Calculated properties

At the PBEsol on r2SCAN geometries level, Cr migration by the interstitial mechanism in MoP [P-6m2] shows a magnetic moment of Cr (at the transition state) of 0 μB. At the DFT-r2SCAN level, Cr diffusion by exchange with a vacancy in cubic NiAl [Pm-3m] (substitutional on the Ni site, paired with V_Ni) shows a magnetic moment of Cr (at the transition state) of 2.95 μB, a relaxation volume (at the transition state) of 8.8 Å³, a shortest Cr-Al distance (at the transition state) of 2.54 Å and a shortest Cr-Ni distance (at the transition state) of 2.80 Å. According to RPBE on r2SCAN geometries, Cr on Si's site in Ti5Si3 [P63/mcm] has a magnetic moment of Cr of 0.78 μB. According to DFT-r2SCAN, migration of the Cr interstitial in hexagonal HfB2 [P6/mmm] has a magnetic moment of Cr (in the lowest state) of 2.04 μB, a relaxation volume (in the lowest state) of 25.9 Å³ and a shortest Cr-B distance (in the lowest state) of 1.95 Å. According to optB86b-vdW on r2SCAN geometries, the Cr_Ni defect in orthorhombic Ni2Si [Pnma] (energetically preferred site among the inequivalent ones) has a magnetic moment of Cr of 1.94 μB. According to DFT-r2SCAN, Cr on Nb's site at the coherent twin boundary on (112) in Nb [Im-3m] (after sliding sideways from the ideal structure) has a magnetic moment of Cr (on the site nearest the fault plane) of 2.79 μB and a magnetic moment of Cr (far from the fault) of 2.71 μB.